* stannous oxide (SnO) in F-43m: rev-vdW-DF2 energy per atom referenced to the Cmc21 structure 361.3 meV atom⁻¹